First-principles data

When the SiO0.44N1.04/GaN interface is calculated with r²SCAN with hybrid band edges (remark: a learned potential made the glass), the valence-edge offset (hole barrier) is 0.0750 eV.

We ran r²SCAN with HSE06 band edges on ZrO2 with an AgRe overlayer (remark: a learned potential made the glass; doubtful) and found that its p-SBH is 3.90 eV.

When Al2O3 with an Al3Ni overlayer is calculated with r²SCAN with HSE06 band edges (remark: a learned potential made the glass; doubtful), the p-SBH is 4.69 eV.

When Tl on amorphous HfO2 is calculated with r²SCAN with HSE06 band edges (remark: a learned potential made the glass; doubtful), the p-SBH is 4.05 eV.

We ran r²SCAN with HSE06 band edges on Al2O3 with a Cd overlayer (remark: a learned potential made the glass; doubtful) and found that its p-SBH is 4.58 eV.

We ran r²SCAN with hybrid band edges on amorphous Zn0.8Si0.2O1.2 on 4H-SiC (remark: a learned potential made the glass) and found that its valence-edge offset (hole barrier) is 2.20 eV.

We ran r²SCAN with HSE06 band edges on ZrO2 with an Os3Ir overlayer (remark: a learned potential made the glass; doubtful) and found that its p-SBH is 3.40 eV.

We ran r²SCAN with hybrid band edges on the Sc0.8Mg0.2O1.4/4H-SiC interface (remark: a learned potential made the glass) and found that its valence-edge offset (hole barrier) is 2.19 eV.

We ran r²SCAN+rVV10 with HSE06 band edges on 1L-PbI2 on an As (0001) electrode (remark: this method failed a lab check: a barrier's change between two contacts, against spectra) and found that its p-SBH is 2.40 eV.

When ZrO2 with a W3Ni overlayer is calculated with r²SCAN with HSE06 band edges (remark: a learned potential made the glass; doubtful), the p-SBH is 3.79 eV.

We ran r²SCAN with HSE06 band edges on Al2O3 with a Sc3Ca overlayer (remark: a learned potential made the glass; doubtful) and found that its p-SBH is 4.96 eV.

We ran r²SCAN with HSE06 band edges on Al2O3 with a Fe3Ru overlayer (remark: a learned potential made the glass; doubtful) and found that its p-SBH is 3.76 eV.

We ran r²SCAN with HSE06 band edges on Al2O3 with a CoPb overlayer (remark: a learned potential made the glass; doubtful) and found that its p-SBH is 4.19 eV.

We ran r²SCAN with HSE06 band edges on HfO2 with a TaTi overlayer (remark: a learned potential made the glass; doubtful) and found that its p-SBH is 4.13 eV.

When Al2O3 with a Fe3Os overlayer is calculated with r²SCAN with HSE06 band edges (remark: a learned potential made the glass; doubtful), the p-SBH is 3.85 eV.

When Al2O3 with a Pb3Zr overlayer is calculated with r²SCAN with HSE06 band edges (remark: a learned potential made the glass; doubtful), the p-SBH is 4.46 eV.